Calculated properties

hexagonal vanadium diboride was studied in HSE06 hybrid DFT, where its density of states within about 0.2 eV of the Fermi level equals 0.306 states/eV per atom and its mean Fermi velocity equals 6.129 10⁵ m/s.
Within DFT-LDA, the (10-10) surface plane of InPd<sub>2</sub>Ti [P6<sub>3</sub>/mmc, No. 194] (7.6 Å slab) is found to have a density of states within about 0.2 eV of the Fermi level of 0.724 states/eV per atom.
Within r2SCAN+D3(BJ)-ATM, the (110) surface plane of Mg<sub>4</sub>Sn<sub>3</sub>Zn [P4/mmm, No. 123] (11.3 Å slab) is found to have a density of states within about 0.2 eV of the Fermi level of 0.405 states/eV per atom.
The (11-20) surface plane of AsHf<sub>4</sub>PSb<sub>2</sub> [P-3m1, No. 164] (3.8 Å slab) was studied in HSE06 hybrid DFT, where its density of states within about 0.2 eV of the Fermi level equals 0.390 states/eV per atom.